DFT results

P diffusion into the Si-terminated ZrSi₂(021) surface, axes c < a < b, 1.6 P atoms/nm², from its most stable site on the surface to that up to 2.58 Å deep by BEEF-vdW on rescaled rev-vdW-DF2 geometries (remark: not checked against measurements; the saddle leads to a state with a displaced host atom) -> overall barrier (without zero-point energy) 4.07 eV